r2SCAN run on Ru2PtIn (I4/mmm) finished: density = 13.83 g cm⁻³, average nearest-neighbor distance = 2.779 Å, lattice parameter a = 3.981 Å, unit-cell parameter c = 7.758 Å, average distance from the Ru site to its 12 nearest neighbors = 2.791 Å
r2SCAN run on Ti₂IrRhSb₂ (P4̄m2, no. 115) finished: density = 9.172 g cm⁻³, average nearest-neighbor distance = 2.642 Å, average distance from Rh to its 8 nearest neighbors = 2.648 Å, average distance from Ir to its 8 nearest neighbors = 2.655 Å
r2SCAN run on cubic barium silicide, biaxial ε∥ = +2.4%, (001) plane finished: density = 4.077 g cm⁻³, average nearest-neighbor distance = 2.770 Å, shortest center-to-vertex distance in the Si coordination polyhedron = 2.468 Å, longest center-to-vertex distance in the Si coordination polyhedron = 2.491 Å, strain along the (001) plane normal = -1.804 % [expt.: unstrained BaSi2 (orthorhombic BaSi2 type, Pnma): density 3.68 g/cm³]
r2SCAN run on RuAgZn2 (P4/mmm) finished: density = 9.963 g cm⁻³, average nearest-neighbor distance = 2.646 Å, lattice parameter a = 4.158 Å, unit-cell parameter c = 3.274 Å, average distance from the Ag site to its 12 nearest neighbors = 2.744 Å
r²SCAN+D3(BJ) run on VZr₂Se₆ (P3̄1m, no. 162) finished: density = 5.486 g cm⁻³, average nearest-neighbor distance = 2.585 Å, lattice parameter a = 6.370 Å, unit-cell parameter c = 6.092 Å, average distance from Se to its 3 nearest neighbors = 2.632 Å
r2SCAN run on Ga₂Al₂P₃Sb (Amm2, no. 38) finished: density = 3.775 g cm⁻³, average nearest-neighbor distance = 2.404 Å, lattice parameter a = 3.986 Å, length of lattice vector b = 7.986 Å, unit-cell parameter c = 11.28 Å, average distance from the P site to its 4 nearest neighbors = 2.406 Å
r2SCAN run on Pd₉InSb₂ (P3̄m1, no. 164) finished: density = 11.30 g cm⁻³, average nearest-neighbor distance = 2.825 Å, lattice parameter a = 5.675 Å, unit-cell parameter c = 6.932 Å, average distance from the Pd site to its 12 nearest neighbors = 2.835 Å
HSE06 run on Fr₄AgBr₃ (Cmmm, no. 65) finished: density = 4.715 g cm⁻³, average nearest-neighbor distance = 3.761 Å, lattice parameter a = 10.76 Å, length of lattice vector b = 15.16 Å, unit-cell parameter c = 5.350 Å, average distance from the Ag site to its 6 nearest neighbors = 3.855 Å
rVV10 run on IBr₃Cl₄ (Pm, no. 6) finished: density = 3.235 g cm⁻³, average nearest-neighbor distance = 2.352 Å, lattice parameter a = 6.069 Å, length of lattice vector b = 6.953 Å, unit-cell parameter c = 6.188 Å, β (conventional cell) = 91.70 deg
PBEsol run on RbAsCl₃F (P1, no. 1) finished: density = 2.633 g cm⁻³, average nearest-neighbor distance = 2.320 Å
r2SCAN run on NbRu₂Mo₅ (I4/mmm, no. 139) finished: density = 10.44 g cm⁻³, average nearest-neighbor distance = 2.715 Å, lattice parameter a = 6.285 Å, unit-cell parameter c = 6.240 Å, average distance from the Ru site to its 8 nearest neighbors = 2.715 Å
r2SCAN run on dimagnesium titanate (Mg₂TiO₄) (C2/m, no. 12) finished: density = 3.287 g cm⁻³, average nearest-neighbor distance = 1.941 Å, lattice parameter a = 10.91 Å, length of lattice vector b = 3.148 Å, unit-cell parameter c = 4.981 Å, β (conventional cell) = 108.5 deg [expt.: Mg2TiO4 (Fd-3m): density 3.52 g/cm³ (293 K)]
PBEsol run on Lu₃TaO₇ (C222₁, no. 20) finished: density = 9.782 g cm⁻³, average nearest-neighbor distance = 2.070 Å, lattice parameter a = 7.413 Å, length of lattice vector b = 10.29 Å, unit-cell parameter c = 7.281 Å, first-shell ⟨d⟩ at the Lu site = 2.346 Å
r2SCAN run on Mg₂SSe (P4̄m2, no. 115) finished: density = 2.725 g cm⁻³, average nearest-neighbor distance = 2.488 Å, lattice parameter a = 4.100 Å, unit-cell parameter c = 5.787 Å, minimum nearest-neighbour distance for Mg = 2.467 Å
r2SCAN run on SrRhGa₆ (P4/mmm, no. 123) finished: density = 6.610 g cm⁻³, average nearest-neighbor distance = 2.622 Å, lattice parameter a = 4.318 Å, unit-cell parameter c = 8.204 Å, first-shell ⟨d⟩ at the Ga site = 2.764 Å
r2SCAN run on CoCuAl₂ (P4/mmm, no. 123) finished: density = 6.046 g cm⁻³, average nearest-neighbor distance = 2.506 Å, lattice parameter a = 4.070 Å, unit-cell parameter c = 2.926 Å, average distance from the Co site to its 12 nearest neighbors = 2.630 Å
r2SCAN run on K₂GaCl₅ (I4mm, no. 107) finished: density = 2.292 g cm⁻³, average nearest-neighbor distance = 2.546 Å, lattice parameter a = 7.266 Å, unit-cell parameter c = 8.924 Å, average distance from K to its 10 nearest neighbors = 3.462 Å
PBEsol run on Zn2In (Cmcm) finished: density = 7.587 g cm⁻³, average nearest-neighbor distance = 2.788 Å, lattice parameter a = 4.073 Å, unit-cell parameter c = 4.148 Å, first-shell ⟨d⟩ at the Zn site = 3.021 Å
HSE06 run on MgPb₂Zn₂Se₅ (I4̄m2, no. 119) finished: density = 5.419 g cm⁻³, average nearest-neighbor distance = 2.642 Å, lattice parameter a = 4.252 Å, unit-cell parameter c = 32.68 Å, average distance from the Pb site to its 4 nearest neighbors = 2.932 Å
r2SCAN run on CaAuO₂ (C2/m, no. 12) finished: density = 7.910 g cm⁻³, average nearest-neighbor distance = 2.138 Å, lattice parameter a = 6.852 Å, length of lattice vector b = 9.562 Å, unit-cell parameter c = 3.448 Å, β (conventional cell) = 90.14 deg
r2SCAN run on HfRuC (P6̄2m, no. 189) finished: density = 13.03 g cm⁻³, average nearest-neighbor distance = 2.362 Å, lattice parameter a = 6.281 Å, unit-cell parameter c = 3.263 Å, average distance from the Hf site to its 11 nearest neighbors = 2.653 Å
r2SCAN run on Ge₂BiGaTe₅ (Cm, no. 8) finished: density = 5.962 g cm⁻³, average nearest-neighbor distance = 2.719 Å, lattice parameter a = 13.20 Å, length of lattice vector b = 6.094 Å, unit-cell parameter c = 9.827 Å, β (conventional cell) = 131.5 deg
r2SCAN run on Pt2Au (Immm) finished: density = 20.33 g cm⁻³, average nearest-neighbor distance = 2.797 Å, lattice parameter a = 2.797 Å, length of lattice vector b = 4.018 Å, unit-cell parameter c = 8.535 Å, average distance from the Pt site to its 12 nearest neighbors = 2.826 Å
r2SCAN run on VCo3Te4 (P-43m) finished: density = 6.918 g cm⁻³, average nearest-neighbor distance = 2.486 Å, lattice parameter a = 5.616 Å, average distance from the Te site to its 4 nearest neighbors = 2.497 Å
r2SCAN run on RbAgPo (P4/nmm, no. 129) finished: density = 6.280 g cm⁻³, average nearest-neighbor distance = 3.247 Å, lattice parameter a = 5.086 Å, unit-cell parameter c = 8.226 Å, average distance from the Rb site to its 9 nearest neighbors = 3.731 Å
r²SCAN+rVV10 run on Ca₂PbI₆ (C2/m, no. 12) finished: density = 4.691 g cm⁻³, average nearest-neighbor distance = 3.144 Å, lattice parameter a = 19.15 Å, length of lattice vector b = 4.497 Å, unit-cell parameter c = 8.766 Å, β (conventional cell) = 100.4 deg
r2SCAN run on Pb₂Zn₂S₃Te (P3m1, no. 156) finished: density = 5.629 g cm⁻³, average nearest-neighbor distance = 2.551 Å, lattice parameter a = 3.960 Å, unit-cell parameter c = 16.70 Å, average distance from the Pb site to its 4 nearest neighbors = 2.996 Å
r2SCAN run on Y₂InSi (Amm2, no. 38) finished: density = 5.318 g cm⁻³, average nearest-neighbor distance = 2.880 Å, lattice parameter a = 4.094 Å, length of lattice vector b = 4.429 Å, unit-cell parameter c = 11.05 Å, average distance from the Si site to its 9 nearest neighbors = 3.049 Å
r2SCAN run on CaCu₂SiTe₄ (I4̄2m, no. 121) finished: density = 4.959 g cm⁻³, average nearest-neighbor distance = 2.620 Å, lattice parameter a = 6.531 Å, unit-cell parameter c = 11.08 Å, average distance from the Te site to its 3 nearest neighbors = 2.593 Å
r2SCAN run on AgLaCoAl₂ (P4/mmm, no. 123) finished: density = 5.906 g cm⁻³, average nearest-neighbor distance = 2.484 Å, lattice parameter a = 4.491 Å, unit-cell parameter c = 5.014 Å, average distance from the Ag site to its 2 nearest neighbors = 2.507 Å
r2SCAN run on HgMg₃Te₄ (P4̄3m, no. 215) finished: density = 4.758 g cm⁻³, average nearest-neighbor distance = 2.804 Å, lattice parameter a = 6.492 Å, average distance from Te to its 4 nearest neighbors = 2.811 Å
r2SCAN run on Cu₂HgSnSe₂Te₂ (Fmm2, no. 42) finished: density = 6.501 g cm⁻³, average nearest-neighbor distance = 2.533 Å, lattice parameter a = 8.578 Å, length of lattice vector b = 8.600 Å, unit-cell parameter c = 11.90 Å, average distance from Cu to its 4 nearest neighbors = 2.505 Å